Calculated properties

HSE12s gives tetragonal intermetallic Sc₂NiAg (P4/mmm) a volume of 18 Å³ per atom.
DFT (LDA) gives rhombohedral Al₅AsSb₄ (R3m) (uniaxial [1-100] strain of +2%) a volume of 28 Å³ per atom.
r2SCAN+SOC predicts that monoclinic Al₂Ga₄N₄PSb (Cm) has a volume of 15 Å³ per atom.
DFT-PBEsol gives tetragonal intermetallic Rh₂PdZn₃ (P4/mmm) (under 8 GPa pressure) a volume of 13 Å³ per atom.
r2SCAN+D3(BJ)-ATM+SOC predicts that tetragonal AuCuGeTe₄Zn (I-4) has a volume of 28 Å³ per atom.
DFT (r2SCAN) gives tetragonal lanthanum molybdenum gallium carbide LaMo₂Ga₂C (P4/mmm) a volume of 17 Å³ per atom.
PET-OMAD-S (machine-learned potential) gives SrYAgSe3 (Cmcm) a volume of 25 Å³ per atom.
OFR2 gives Ti4CoPd (Cmmm) a volume of 15 Å³ per atom.
DFT (r2SCAN) gives orthorhombic intermetallic MnCo₄Tl₂In (Pmmm) (remark: doubtful) a volume of 15 Å³ per atom.
PET-OMat-S (machine-learned potential) predicts that cubic intermetallic MgSc₂Ag (Fm-3m) has a volume of 21 Å³ per atom.
DFT-PBEsol predicts that orthorhombic indium aluminum nitride InAlN₂ (Pmn2₁) (uniaxial [010] strain of -0.8%) has a volume of 13 Å³ per atom.
hybrid DFT (HSE06) gives LaCu2InO4 (P-3m1) a volume of 16 Å³ per atom.
HSE12s gives Sr3CuAg2As3 (R32) (-1% biaxial strain in the (10-10) plane) a volume of 24 Å³ per atom.
HSE06+D3 gives tetragonal molybdenum tungsten sulfide MoW₃S₁₂ (P4) a volume of 24 Å³ per atom.
hybrid DFT (HSE06) predicts that Sr2Ir2CdSi (P4mm) has a volume of 25 Å³ per atom.
DFT-PBEsol gives Fe2AlSi (Fm-3m) a volume of 11 Å³ per atom.